DFT results

crystal, space group, method, result, experiment
SrMgS4 (strontium magnesium sulfide), I422, "a calculation of effective masses (r²SCAN on HSE06+D3's structure, without spin-orbit coupling)", "average effective mass of holes with the r²SCAN functional 0.53 m₀; conduction-band density of states effective mass 1.94 m₀; minimum directional electron effective mass 0.42 m₀; effective electron mass mn* in the direction of largest mass 1.23 m₀; energy of the next band above the CBM at the same k-point, relative to the CBM 1.30 eV; DOS effective mass md* for holes 0.69 m₀", -
Li2BeSbH, P3m1, "a calculation of effective masses (r²SCAN on HSE06's structure, without spin-orbit coupling)", "average effective mass of holes with the r²SCAN functional 0.34 m₀; conduction-band density of states effective mass 0.80 m₀; minimum directional electron effective mass 0.48 m₀; effective electron mass mn* in the direction of largest mass 0.57 m₀; energy of the next band above the CBM at the same k-point, relative to the CBM 3.88 eV; DOS effective mass md* for holes 1.17 m₀", -
Pb2InNbO6 (lead indium niobium oxide), Imm2, "a calculation of effective masses (r²SCAN on HSE06's structure, without spin-orbit coupling)", "average effective mass of holes with the r²SCAN functional 0.83 m₀; conduction-band density of states effective mass 0.67 m₀; minimum directional electron effective mass 0.34 m₀; effective electron mass mn* in the direction of largest mass 0.59 m₀; energy of the next band above the CBM at the same k-point, relative to the CBM 0.70 eV; DOS effective mass md* for holes 0.89 m₀", -
SnGeO3, R-3, DFT-r2SCAN, "average effective mass of holes with the r²SCAN functional 0.60 m₀; conduction-band density of states effective mass 3.60 m₀; minimum directional electron effective mass 0.74 m₀; effective electron mass mn* in the direction of largest mass 3.00 m₀; energy of the next band above the CBM at the same k-point, relative to the CBM 1.22 eV; DOS effective mass md* for holes 0.62 m₀", -
Li2Zn4O5 (lithium zinc oxide), I-4, "a calculation of effective masses (r²SCAN on HSE06's structure, without spin-orbit coupling)", "average effective mass of holes with the r²SCAN functional 2.05 m₀; conduction-band density of states effective mass 0.32 m₀; minimum directional electron effective mass 0.32 m₀; effective electron mass mn* in the direction of largest mass 0.33 m₀; energy of the next band above the CBM at the same k-point, relative to the CBM 5.00 eV; DOS effective mass md* for holes 5.18 m₀", -
La4O5Te, P-3m1, "a calculation of effective masses (r²SCAN on HSE06's structure, without spin-orbit coupling)", "average effective mass of holes with the r²SCAN functional 0.83 m₀; conduction-band density of states effective mass 1.33 m₀; minimum directional electron effective mass 0.76 m₀; effective electron mass mn* in the direction of largest mass 5.70 m₀; energy of the next band above the CBM at the same k-point, relative to the CBM 0.99 eV; DOS effective mass md* for holes 2.18 m₀", -
Cs2O2, Immm, "a calculation of effective masses (r²SCAN on HSE06's structure, without spin-orbit coupling)", "average effective mass of holes with the r²SCAN functional 1.95 m₀; conduction-band density of states effective mass 1.02 m₀; minimum directional electron effective mass 0.55 m₀; effective electron mass mn* in the direction of largest mass 0.90 m₀; energy of the next band above the CBM at the same k-point, relative to the CBM 1.06 eV; DOS effective mass md* for holes 1.92 m₀", -
Ba2BiSbO6, Fm-3m, "a calculation of effective masses (r²SCAN on HSE06's structure, without spin-orbit coupling)", "average effective mass of holes with the r²SCAN functional 0.68 m₀; conduction-band density of states effective mass 0.86 m₀; minimum directional electron effective mass 0.34 m₀; effective electron mass mn* in the direction of largest mass 0.34 m₀; energy of the next band above the CBM at the same k-point, relative to the CBM 2.66 eV; DOS effective mass md* for holes 2.61 m₀", -
MgBe2N2 (magnesium beryllium nitride), P-3m1, "a calculation of effective masses (r²SCAN on HSE06's structure, without spin-orbit coupling)", "average effective mass of holes with the r²SCAN functional 1.30 m₀; conduction-band density of states effective mass 2.18 m₀; minimum directional electron effective mass 0.47 m₀; effective electron mass mn* in the direction of largest mass 1.36 m₀; energy of the next band above the CBM at the same k-point, relative to the CBM 2.33 eV; DOS effective mass md* for holes 2.30 m₀", -
Ba2CdWO6 (barium cadmium tungsten oxide), I4/m, "a calculation of effective masses (r²SCAN on HSE06's structure, without spin-orbit coupling)", "average effective mass of holes with the r²SCAN functional 1.01 m₀; conduction-band density of states effective mass 3.36 m₀; minimum directional electron effective mass 1.82 m₀; effective electron mass mn* in the direction of largest mass 2.12 m₀; energy of the next band above the CBM at the same k-point, relative to the CBM 0.58 eV; DOS effective mass md* for holes 9.41 m₀", -
Ba2PbTeO6, C2/m, "a calculation of effective masses (r²SCAN on HSE06's structure, without spin-orbit coupling)", "average effective mass of holes with the r²SCAN functional 0.92 m₀; conduction-band density of states effective mass 0.52 m₀; minimum directional electron effective mass 0.43 m₀; effective electron mass mn* in the direction of largest mass 0.48 m₀; energy of the next band above the CBM at the same k-point, relative to the CBM 2.42 eV; DOS effective mass md* for holes 1.84 m₀", -
Ba2GePoO6, Fm-3m, "a calculation of effective masses (r²SCAN on HSE06's structure, without spin-orbit coupling)", "average effective mass of holes with the r²SCAN functional 0.82 m₀; conduction-band density of states effective mass 0.77 m₀; minimum directional electron effective mass 0.31 m₀; effective electron mass mn* in the direction of largest mass 0.31 m₀; energy of the next band above the CBM at the same k-point, relative to the CBM 3.00 eV; DOS effective mass md* for holes 4.26 m₀", -
AgAlO2, I-42d, "a calculation of effective masses (r²SCAN on HSE06's structure, without spin-orbit coupling)", "average effective mass of holes with the r²SCAN functional 3.14 m₀; conduction-band density of states effective mass 0.37 m₀; minimum directional electron effective mass 0.37 m₀; effective electron mass mn* in the direction of largest mass 0.40 m₀; energy of the next band above the CBM at the same k-point, relative to the CBM 4.76 eV; DOS effective mass md* for holes 12.21 m₀", -
LiCdInS2 (lithium cadmium indium sulfide), P3m1, "a calculation of effective masses (r²SCAN on HSE06's structure, without spin-orbit coupling)", "average effective mass of holes with the r²SCAN functional 0.48 m₀; conduction-band density of states effective mass 0.20 m₀; minimum directional electron effective mass 0.21 m₀; effective electron mass mn* in the direction of largest mass 0.21 m₀; energy of the next band above the CBM at the same k-point, relative to the CBM 2.15 eV; DOS effective mass md* for holes 0.81 m₀", -
AgTaO3, P4/mbm, "a calculation of effective masses (r²SCAN on HSE06's structure, without spin-orbit coupling)", "average effective mass of holes with the r²SCAN functional 1.43 m₀; conduction-band density of states effective mass 1.35 m₀; minimum directional electron effective mass 0.31 m₀; effective electron mass mn* in the direction of largest mass 0.60 m₀; energy of the next band above the CBM at the same k-point, relative to the CBM 0.00 eV; DOS effective mass md* for holes 2.10 m₀", -
double perovskite Ba2MgWO6, -, "a calculation of effective masses (r²SCAN on HSE06's structure, without spin-orbit coupling)", "average effective mass of holes with the r²SCAN functional 2.27 m₀; conduction-band density of states effective mass 2.88 m₀; minimum directional electron effective mass 1.19 m₀; effective electron mass mn* in the direction of largest mass 1.19 m₀; energy of the next band above the CBM at the same k-point, relative to the CBM 1.13 eV; DOS effective mass md* for holes 7.61 m₀", -
NaSi2N3, Cmc21, "a calculation of effective masses (r²SCAN on HSE06's structure, without spin-orbit coupling)", "average effective mass of holes with the r²SCAN functional 1.82 m₀; conduction-band density of states effective mass 0.41 m₀; minimum directional electron effective mass 0.40 m₀; effective electron mass mn* in the direction of largest mass 0.44 m₀; energy of the next band above the CBM at the same k-point, relative to the CBM 0.77 eV; DOS effective mass md* for holes 3.38 m₀", -
cubic double perovskite Sr2AlSbO6, -, "a calculation of effective masses (r²SCAN on HSE06's structure, without spin-orbit coupling)", "average effective mass of holes with the r²SCAN functional 1.71 m₀; conduction-band density of states effective mass 0.33 m₀; minimum directional electron effective mass 0.34 m₀; effective electron mass mn* in the direction of largest mass 0.34 m₀; energy of the next band above the CBM at the same k-point, relative to the CBM 2.84 eV; DOS effective mass md* for holes 4.84 m₀", -
NaLi2AuS2 (sodium lithium gold sulfide), Ibam, "a calculation of effective masses (r²SCAN on HSE06's structure, without spin-orbit coupling)", "average effective mass of holes with the r²SCAN functional 0.80 m₀; conduction-band density of states effective mass 0.96 m₀; minimum directional electron effective mass 0.52 m₀; effective electron mass mn* in the direction of largest mass 0.82 m₀; energy of the next band above the CBM at the same k-point, relative to the CBM 0.41 eV; DOS effective mass md* for holes 1.71 m₀", -
chalcopyrite CuBS2, -, DFT-r2SCAN, "average effective mass of holes with the r²SCAN functional 0.95 m₀; conduction-band density of states effective mass 0.47 m₀; minimum directional electron effective mass 0.38 m₀; effective electron mass mn* in the direction of largest mass 0.78 m₀; energy of the next band above the CBM at the same k-point, relative to the CBM 1.21 eV; DOS effective mass md* for holes 0.92 m₀", -
AlSn2TaO6, P-31c, "a calculation of effective masses (r²SCAN on HSE06's structure, without spin-orbit coupling)", "average effective mass of holes with the r²SCAN functional 0.65 m₀; conduction-band density of states effective mass 2.82 m₀; minimum directional electron effective mass 1.17 m₀; effective electron mass mn* in the direction of largest mass 1.18 m₀; energy of the next band above the CBM at the same k-point, relative to the CBM 0.24 eV; DOS effective mass md* for holes 0.67 m₀", -
CaZn2N2 (calcium zinc nitride), P-3m1, "a calculation of effective masses (r²SCAN on HSE06's structure, without spin-orbit coupling)", "average effective mass of holes with the r²SCAN functional 0.73 m₀; conduction-band density of states effective mass 0.16 m₀; minimum directional electron effective mass 0.16 m₀; effective electron mass mn* in the direction of largest mass 0.17 m₀; energy of the next band above the CBM at the same k-point, relative to the CBM 2.57 eV; DOS effective mass md* for holes 1.37 m₀", -
Y2MoO6 (yttrium molybdenum oxide), I41/acd, "a calculation of effective masses (r²SCAN on HSE06's structure, without spin-orbit coupling)", "average effective mass of holes with the r²SCAN functional 2.01 m₀; conduction-band density of states effective mass 5.20 m₀; minimum directional electron effective mass 2.91 m₀; energy of the next band above the CBM at the same k-point, relative to the CBM 0.01 eV; DOS effective mass md* for holes 9.07 m₀; hole effective mass in the lightest direction 1.34 m₀", -
anatase TiO2, I41/amd, "a calculation of effective masses (r²SCAN on HSE06's structure, without spin-orbit coupling)", "average effective mass of holes with the r²SCAN functional 1.71 m₀; conduction-band density of states effective mass 0.94 m₀; minimum directional electron effective mass 0.46 m₀; effective electron mass mn* in the direction of largest mass 4.25 m₀; energy of the next band above the CBM at the same k-point, relative to the CBM 0.72 eV; DOS effective mass md* for holes 4.25 m₀", "hole mass = 0.8 m_e (anatase), electron mass = 1 m_e (anatase, smallest effective mass, slightly oxygen-deficient)"